Simulation summary

## tetragonal B$_2$LuRu$_2$ [#139]
PBEsol+U results
average DOS within approximately ±0.2 eV of the Fermi level: 0.622 states/eV per atom

## tetragonal In$_2$Ru [#123]
DFT (r2SCAN) results
length of lattice vector a: 4.555 angstrom
length of lattice vector c: 3.044 angstrom
D$_{calc}$: 8.693 g cm⁻³
average nearest-neighbor distance ⟨d$_{NN}$⟩: 2.739 angstrom

## orthorhombic B$_4$Ca$_2$Fe$_4$NO [#65]
DFT-PBEsol results
average DOS within approximately ±0.4 eV of the Fermi level: 0.439 states/eV per atom
spin polarisation in the vicinity of the Fermi level: -41.83 %
polycrystalline shear modulus in the Voigt-Reuss-Hill approximation: 76.59 GPa
polycrystalline Young's modulus (Hill): 202.8 GPa
highest spin magnetic moment among all atomic sites: 1.325 Bohr magnetons
Poisson's ratio (Hill): 0.324

## tetragonal AgCMnSc$_2$ [#123]
MACE-MPA-0 (machine-learned potential) results
formation energy: -0.34 eV atom⁻¹